DFT results

At the ωB97M-V//r2SCAN+rVV10 level, atomic S on the mono-Cl Si(100) 2×1 dimer surface (coverage 0.85 per nm²) (remark: not checked against measurements; a bond of the surface opens) shows an adsorption energy (negative if bound) of -4.22 eV.
According to HSE06-D3//r2SCAN+rVV10, atomic O adsorbed on α-quartz SiO2(0001) with 9.7 F per nm² (coverage 0.70 per nm²) (remark: not checked against measurements; a bond of the surface opens) has an adsorption energy (negative if bound) of -0.81 eV and an adsorption energy (against half a free O2 molecule) of 1.90 eV.
According to RPBE-D3//r2SCAN+rVV10, GaMe3 adsorbed on bare α-Al2O3(0001) (coverage 0.73 per nm², intact) (remark: not checked against measurements; at best metastable, as a reacted form is lower in r2SCAN+rVV10) has an adsorption energy (negative if bound) of -1.41 eV.